Computed values

Q: What does r²SCAN give for the (100) AlNbO4 surface in #4 (thickness t = 9.7 Å)?
A: The ionization potential is 7.80 eV.